Calculated properties

Task: estimate the PBE result for NbOS (space group Cmmm, no. 65) (at p = 8 GPa).
Answer: lattice constant a 6.670 Å, lattice constant b 8.488 Å, lattice constant c 3.166 Å, density 5.224 g/cm³, mean distance to the nearest neighbour 2.163 Å and mean distance from the Nb site to its first shell of neighbours 2.041 Å

Task: estimate the r²SCAN result for Mg2PBr (space group P-6m2, no. 187).
Answer: lattice constant a 4.586 Å, lattice constant c 5.338 Å, density 2.724 g/cm³ and mean distance to the nearest neighbour 2.648 Å

Q: What does PBEsol give for ZrN (space group P63/mmc) (-0.8% biaxial strain in the (0001) plane)?
A: The lattice constant a is 3.140 Å, the lattice constant c is 5.462 Å, the density is 7.494 g/cm³, the mean distance to the nearest neighbour is 2.270 Å, the shortest distance from Zr to its first shell of neighbours is 2.270 Å and the longest distance from Zr to its first shell of neighbours is 2.270 Å.
Measurements on unstrained ZrN (phase not stated) find a density of 7.09 g/cm³ (cubic).

Q: What does PBEsol give for Si2CGe (space group P3m1)?
A: The lattice constant a is 3.484 Å, the lattice constant c is 11.80 Å, the density is 3.771 g/cm³ and the mean distance to the nearest neighbour is 2.039 Å.

Q: What does PBE give for Hf2CSi (space group R-3m, no. 166)?
A: The lattice constant a is 3.297 Å, the lattice constant c is 19.92 Å, the density is 10.55 g/cm³, the mean distance to the nearest neighbour is 2.414 Å, the shortest distance from C to its first shell of neighbours is 2.285 Å and the longest distance from C to its first shell of neighbours is 2.285 Å.

Task: estimate the PBEsol result for Hg2SSe (space group Cm, no. 8) (+1.6% (010) biaxial strain).
Answer: lattice constant a 15.95 Å, lattice constant b 4.174 Å, lattice constant c 7.483 Å, density 7.724 g/cm³, mean distance to the nearest neighbour 2.590 Å and shortest distance from S to its first shell of neighbours 2.564 Å

Q: What does PBEsol give for scandium aluminate (ScAlO3) (space group R32, no. 155) (at p = 8 GPa)?
A: The lattice constant a is 5.018 Å, the lattice constant c is 13.36 Å, the density is 4.102 g/cm³ and the mean distance to the nearest neighbour is 1.932 Å.
In the lab, ScAlO3 (perovskite, Pnma) at ambient pressure shows a density of 4.28 g/cm³.

Task: estimate the PBEsol result for GeSi7 (space group I-42m, no. 121).
Answer: lattice constant a 5.461 Å, lattice constant c 10.92 Å, density 2.745 g/cm³ and mean distance to the nearest neighbour 2.358 Å

Task: estimate the rev-vdW-DF2 result for WMo3S2Te6 (space group Imm2, no. 44).
Answer: lattice constant a 3.436 Å, lattice constant b 27.69 Å, lattice constant c 5.953 Å, density 7.631 g/cm³, mean distance to the nearest neighbour 2.623 Å and shortest distance from S to its first shell of neighbours 2.427 Å

Task: estimate the r²SCAN result for Cd5S4Se (space group Imm2).
Answer: lattice constant a 4.195 Å, lattice constant b 20.99 Å, lattice constant c 5.930 Å, density 4.893 g/cm³ and mean distance to the nearest neighbour 2.556 Å

Task: estimate the PBE result for Y2CoSiGe (space group C2/m, no. 12).
Answer: lattice constant a 10.53 Å, lattice constant b 4.126 Å, lattice constant c 10.18 Å and β of the conventional cell 119.0 °

Q: What does LDA give for Ba2ZrTiO6 (space group P4/mmm) (at 8 GPa)?
A: The lattice constant a is 4.010 Å, the lattice constant c is 7.953 Å, the density is 6.619 g/cm³, the mean distance to the nearest neighbour is 2.125 Å, the shortest distance from Zr to its first shell of neighbours is 2.005 Å and the longest distance from Zr to its first shell of neighbours is 2.079 Å.

Q: What does rev-vdW-DF2 give for TaPtSe2Te2 (space group P2/m, no. 10)?
A: The lattice constant a is 6.355 Å, the lattice constant b is 3.697 Å, the lattice constant c is 6.619 Å, the density is 8.455 g/cm³, the mean distance to the nearest neighbour is 2.642 Å and the β of the conventional cell is 94.68 °.

Task: estimate the PBEsol result for W2TeO9 (space group Cmmm).
Answer: lattice constant a 7.395 Å, lattice constant b 12.69 Å, lattice constant c 3.804 Å, density 5.948 g/cm³, mean distance to the nearest neighbour 1.903 Å and shortest distance from O to its first shell of neighbours 1.902 Å

Q: What does PBEsol give for Mg2SnGeO6 (space group R3, no. 146) (at p = 4 GPa)?
A: The lattice constant a is 5.098 Å, the lattice constant c is 13.71 Å, the density is 5.423 g/cm³ and the mean distance to the nearest neighbour is 1.944 Å.

Q: What does PBE+D3(BJ) give for InVP2Br2 (space group P-6m2, no. 187)?
A: The lattice constant a is 3.667 Å, the lattice constant c is 11.75 Å, the density is 4.702 g/cm³, the mean distance to the nearest neighbour is 2.601 Å, the shortest distance from V to its first shell of neighbours is 2.393 Å and the longest distance from V to its first shell of neighbours is 2.393 Å.

Q: What does PBEsol give for RbKCu2O4 (space group Amm2) (-1.6% biaxial strain in the (001) plane)?
A: The lattice constant a is 5.341 Å, the lattice constant b is 4.602 Å, the lattice constant c is 11.74 Å, the density is 3.632 g/cm³, the mean distance to the nearest neighbour is 2.041 Å and the shortest distance from Rb to its first shell of neighbours is 2.728 Å.

Q: What does PBEsol give for BaPbSn2Se6 (space group P4/mmm)?
A: The lattice constant a is 5.211 Å, the lattice constant c is 10.60 Å, the density is 6.095 g/cm³ and the mean distance to the nearest neighbour is 2.824 Å.

Task: estimate the PBE result for Ti3VC2N2 (space group R-3m, no. 166) (-1.6% axial strain in the [0001] direction).
Answer: lattice constant a 3.015 Å, lattice constant c 28.95 Å, density 5.390 g/cm³, mean distance to the nearest neighbour 2.106 Å, shortest distance from C to its first shell of neighbours 2.095 Å and longest distance from C to its first shell of neighbours 2.112 Å

Q: What does r²SCAN give for SnSiGeO6 (space group P1) (-1.5% biaxial strain in the (001) plane)?
A: The lattice constant a is 4.809 Å, the lattice constant b is 5.107 Å, the lattice constant c is 5.790 Å, the density is 4.147 g/cm³, the mean distance to the nearest neighbour is 1.695 Å and the shortest distance from Ge to its first shell of neighbours is 1.731 Å.

Q: What does r²SCAN give for AgCu2Sb (space group F-43m, no. 216) (at p = 2 GPa)?
A: The lattice constant a is 6.387 Å, the density is 9.093 g/cm³, the mean distance to the nearest neighbour is 2.766 Å, the shortest distance from Ag to its first shell of neighbours is 2.766 Å, the longest distance from Ag to its first shell of neighbours is 2.766 Å and the change in volume is -1.899 %.

Task: estimate the PBEsol result for MgCd2ZnO4 (space group P3m1).
Answer: lattice constant a 3.389 Å, lattice constant c 11.17 Å, density 5.656 g/cm³ and mean distance to the nearest neighbour 2.038 Å

Task: estimate the PBE result for Ga2NAs (space group P3m1) (+1% uniaxial strain along [11-20]).
Answer: lattice constant a 3.629 Å, lattice constant c 6.087 Å, density 5.426 g/cm³, mean distance to the nearest neighbour 2.116 Å, shortest distance from As to its first shell of neighbours 2.373 Å and longest distance from As to its first shell of neighbours 2.498 Å

Task: estimate the PBE result for AsMn2SbO6 (space group R3m, no. 160) (-3% (0001) biaxial strain).
Answer: lattice constant a 5.424 Å, lattice constant c 14.97 Å, density 5.260 g/cm³, mean distance to the nearest neighbour 1.909 Å, shortest distance from As to its first shell of neighbours 1.863 Å and longest distance from As to its first shell of neighbours 1.863 Å